DFT results

CH$_3$N(CH)NH(a) → CH$_3$N(CH)N(a) + H(a) on the Pt(111) facet by rev-vdW-DF2 -> N-H distance in the transition state (breaking bond) 1.44 Å, magnitude of the transition state's imaginary frequency (rigid slab) 1078 cm-1, net Bader charge on the adsorbate in the transition state -0.03 e, zero-point correction to the forward barrier -0.23 eV
hexagonal La$_2$O$_3$ (P$\bar{3}$m1), W$_{i}$ defect, at the lowest point of the migration energy curve by DFT (r2SCAN) (remark: not checked against measurements) -> lowest principal value of the elastic dipole (positive if it expands the crystal) (charge +2, Fermi level at the valence band top) 5.0 eV, middle principal value of the elastic dipole (positive if it expands the crystal) (charge +2, Fermi level at the valence band top) 5.0 eV, highest principal value of the elastic dipole (positive if it expands the crystal) (charge +2, Fermi level at the valence band top) 7.5 eV
a-Al$_2$O$_3$ (7.2 OH/nm²), reaction OH* + BuNH2 → C4H10N* + H2O (BuNH2 = butylamine), 1.11 nm² supercell, gas pressure 10 Pa by transition-state theory on HSE06-D3(BJ)//r2SCAN+rVV10 (remark: r2SCAN+rVV10 missed its lab check on sticking probabilities; one patch of a glass that a learned potential made; the slab has a lower form) -> Arrhenius activation energy of the reaction from the adsorbed state (250 °C) 1.55 eV, log10 of the rate constant of the reaction from the adsorbed state in s⁻¹ (250 °C) -2.0, log10 of the reverse rate constant in s⁻¹ (250 °C) 9.7, log10 of the reaction probability per collision (250 °C) -5.6
Ge in place of one Ni atom in the top plane of the ferromagnetic Ni(111) surface by r2SCAN+rVV10 on rescaled rev-vdW-DF2 geometries (remark: the same calculation in rev-vdW-DF2 missed its lab check on pure metals) -> substitution energy (Ge taken from solid Ge, Ni returned to ferromagnetic solid Ni) -1.54 eV, segregation energy (from the like site 4.0 Å deep, negative if this site is favored) -0.74 eV
elementary step cyclo[CCHCHCHCH]_ads → CHCHCHCHC_ads at the N/Ti-terminated TiN(100) surface by RPBE//rev-vdW-DF2 (remark: not checked against measurements) -> reaction energy (each species adsorbed separately) 1.42 eV
gaseous LaCl2(NMe2), name: dichloro(dimethylamido)lanthanum by binary-encounter-Bethe (BEB) theory on Hartree-Fock orbitals with an ωB97M-V threshold (remark: not checked against measurements; Hartree-Fock's electronic state may differ from DFT's) -> peak total electron-impact ionization cross section 19.1 Å², electron energy at the peak of the ionization cross section 72 eV
bare Mo(110), surface Mo atom (bonded to 10 Mo, and to S of the adsorbate; level with the adsorbate-free surface's top heavy atom; one of 2 alike) beside the adsorbed product of the step EtSH → SEt* + H* (EtSH dissociates at a bond to H), coverage 0.89 per nm² by r2SCAN ΔSCF on r2SCAN+rVV10 geometries (remark: its lab check passed, but had no case like this; the product may have lower forms) -> core-level Mo 3d5/2 binding energy (from the Fermi level, calibrated to one measured line) 227.72 eV, core-level Mo 3d5/2 binding-energy shift (relative to the substrate's own line) -0.18 eV, initial-state part of the Mo 3d5/2 shift (relative to the substrate's own line) -0.06 eV, final-state (screening) part of the Mo 3d5/2 shift (relative to the substrate's own line) -0.12 eV
clean W(110), reaction EtOH → C2H5O* + H* (by C-H scission; EtOH = ethanol), A = 1.13 nm² per cell by RPBE//r2SCAN+rVV10 (remark: not checked against measurements) -> reaction energy (from the separated reactants to the adsorbed products, with the surface annealed) -0.49 eV